{"formula": "MgCdAgInS₄", "sg": "Cm", "case": "+5.4% shear strain between [001] and [010]", "xc": "DFT-r2SCAN", "average nearest-neighbor distance [angstrom]": 2.458, "shortest center-to-vertex distance in the Mg coordination polyhedron [angstrom]": 2.401, "longest Mg–neighbour distance in the first coordination sphere [angstrom]": 2.514}
{"formula": "ordered TiS₁.₂₅Se₀.₅Te₀.₂₅", "sg": "P3m1", "case": "on the lattice of Mo4S5Se2Te", "xc": "DFT (LDA)", "mean density of states in a window of roughly ±0.4 eV centred on EF [states/eV per atom]": 0.629, "spin polarization P close to the Fermi level [%]": 1.60, "largest local spin magnetic moment μ_spin [Bohr magnetons]": 0.180}